DFT results

r2SCAN meta-GGA predicts that AlCo2Ni in P2_1/m (remark: doubtful: it includes the strain energy of another functional's geometry) has an enthalpy of formation of -0.19 eV atom⁻¹.
GGA-PBEsol predicts that Ti4ZrN5 in R-3m has a calculated band gap Eg of 0.00 eV.